At the rev-vdW-DF2//r2SCAN+rVV10 level, the reaction O-H* + O-Mg(EtCp)* → (O)2Mg* + EtCpH (later ligand exchange; following O-H* + Mg(EtCp)2 → O-Mg(EtCp)* + EtCpH; the grafted Mg is bonded to one O and one OH of the surface) on a-SiO2 (4.1 OH/nm²) (periodic cell with a 1.45 nm² cross section) (remark: r2SCAN+rVV10 missed its lab check on barriers; one patch of a glass that a learned potential made) shows an activation barrier (from the start of the path) of 0.49 eV, a reverse barrier (from the adsorbed products) of 0.44 eV and an overall barrier (largest rise from any state to a later one, desorption included) of 1.96 eV.